Computed values

## clean Ru(0001) surface, reaction Rh(acac)3 → C15H20O6Rh* + H* (by C-H scission; Rh(acac)3 = tris(acetylacetonato)rhodium) at a full inhibitor layer of (dimethylamino)trimethylsilane (bound by SiMe3(NMe2) → SiC5H14N* + ½ H2; 1.9 per nm²), less one molecule per cell,, slab cell with a surface area of 1.57 nm²
r2SCAN+rVV10 results
remark: an unconfirmed saddle
QTAIM charge of the reacting Ru atom at the transition state: 0.07 e
QTAIM charge of the reacting C atom at the transition state: -0.10 e
QTAIM charge of the reacting H atom at the transition state: -0.03 e